First-principles data

IrRhZnGa in F-43m, (110) surface, 8.5 Å film; r²SCAN; mean distance to the nearest neighbour 2.555 Å; distance between the film's outermost nuclei 6.663 Å; shortest distance between two atoms 2.520 Å
Mg8CuAuO10 in P4/m; r²SCAN; calculated band gap 0.00 eV
(100)-oriented NbTa7 surface in I4/mmm, no. 139, 9.3 Å thick layer; HSE06 (remark: doubtful); density of states within about 0.2 eV of the Fermi level 1.029 states/eV per atom
YSeS in P1, no. 1; optB86b-vdW (remark: doubtful: it includes the strain energy of another functional's geometry); energy of mixing from YS2 and YSe2 in the C2/m structure 23.91 meV/atom
Cs2BrClF2 in I4mm, no. 107, neutral Cl-site vacancy (V_{Cl}), 30-site supercell; RS-DDH (remark: doubtful); calculated widest gap near the Fermi level 4.509 eV
(10-10)-oriented Ag3Au2La3 surface in P-62m, no. 189, 6.4 Å thick layer; PBEsol; calculated band gap 0.00 eV
GaCu2Ni5 in I4/mmm, no. 139, neutral Ga-site vacancy (V_{Ga}), relative to the pure elements, supercell of 32 atoms; PBEsol; defect formation energy 3.31 eV
Ga2SeS in R3m, no. 160, I substituting for Se (I_{Se}), 1 of 7 replaced; r2SCAN+D3(BJ); lattice constant a 3.687 Å; lattice constant c 23.73 Å; mean distance from the doped site to its 3 nearest neighbours 2.758 Å; change in volume per atom 1.438 %
Nb2PdS6 in C2/m, no. 12, Te substituting for S (Te_{S}) (site 2 of 3), 1 of 18 replaced; HSE06+D3(BJ); density of states within about 0.4 eV of the Fermi level 0.081 states/eV per atom
Ti2V2GeSi in P4mm, neutral Ti vacancy (next to 1 Ge and 4 Si), 24-atom cell; HSE06; density of states within about 0.4 eV of the Fermi level 0.485 states/eV per atom
AlZn2Cu, (100) slab, thickness ≈ 9 Å, indices referred to the ordered cell, In substituted for the outermost Al; PBEsol; mean distance to the nearest neighbour 2.580 Å; height between the outermost atoms 7.414 Å; distance from a replaced site to the nearest atom of the rest of the film 2.682 Å
Y6SbP2Se3 in P-1, Br substituting for P, 1 in 6; r²SCAN; density of states within about 0.4 eV of the Fermi level 0.349 states/eV per atom
Al4CoIr2La in R-3m, no. 166, Rh substituting for Ir (Rh_{Ir}), 1 of 8 replaced; r2SCAN-L; density of states within about 0.4 eV of the Fermi level 0.432 states/eV per atom
Sn4SiGe3 in Pmm2, no. 25, neutral Ge-site vacancy (V_{Ge}) (next to 2 Ge and 2 Sn), relative to the pure elements, supercell of 32 atoms; SevenNet-0 (machine-learned potential); defect formation energy 0.32 eV
GeCu2O4 in Fddd, no. 70, Ta substituting for Ge (Ta_{Ge}), 1 of 4 replaced; SCAN+rVV10 (remark: not the ground state); net spin moment of the cell 7 μB; largest spin moment on one atom 0.620 μB
Cr2NbSe6 in C2/m, no. 12; HISS; net moment 0.60 μB per atom
Zr4BTe4 in C2/m, no. 12; PBEsol; shortest distance between two atoms 2.353 Å
FeCo5 in P4/mmm, (110) surface, 10.4 Å film; r²SCAN; surface energy 2.49 J/m²
GaAgNaBO4 in I-4, no. 82; HSE06 (remark: doubtful); hole mass (harmonic mean over directions) 1.629 m_e
Pd3Ni in I4/mmm, (100) surface, 3.8 Å film; vdW-DF-cx; net moment 0.46 μB per atom
chalcopyrite SnZnAs2, Sc substituting for Sn (Sc_{Sn}), 1 of 10 replaced; r²SCAN (remark: doubtful: it includes the strain energy of another functional's geometry); substitution energy -1.00 eV
(100)-oriented ZnNi2Ca2 surface in Immm, no. 71, 6.1 Å thick layer; r²SCAN; surface energy 1.04 J/m²
CsPtF6 in R-3m, (11-20) surface, 8.0 Å film; BLYP; density of states within about 0.2 eV of the Fermi level 1.753 states/eV per atom
(001)-oriented RhCa2N2 surface in I4/mmm, no. 139, 18.4 Å thick layer; PBEsol; surface energy 0.87 J/m²
AlYSi in P31m, no. 157, neutral O interstitial (O_{i}), 27-site supercell; PBEsol; density of states within about 0.4 eV of the Fermi level 0.392 states/eV per atom
(010)-oriented GaCa2GeAs surface in P21/m, no. 11, 4.1 Å thick layer; LDA; ionization potential 3.11 eV
PtSe2 in Pa-3; HSE06; density of states within about 0.4 eV of the Fermi level 0.470 states/eV per atom
NaTl2AlF6 in Fm-3m; r2SCAN+rVV10; hole mass (harmonic mean over directions) 1.090 m_e
(001)-oriented Nb2TaO6 surface in P42/mnm, no. 136, 8.7 Å thick layer; PBEsol; surface energy 1.24 J/m²
Ca4N2ClI in R-3m; PBEsol; elastic Debye temperature 398.4 K
ZrNiSi in P4/nmm, Pt substituting for Ni, 1 in 8; BLYP (remark: doubtful: it includes the strain energy of another functional's geometry); substitution energy -0.29 eV
Al2NiO4 in I41/amd, no. 141; MGGAC; density of states within about 0.4 eV of the Fermi level 0.429 states/eV per atom; spin polarisation near the Fermi level -100 %; largest spin moment on one atom 1.698 μB